Simulation summary

orthorhombic Cu2GeS2Te (Imm2), N_S, 1 out of 10; r2SCAN+SOC (remark: doubtful: it includes the strain energy of another functional's geometry); ΔE_sub: 2.21 eV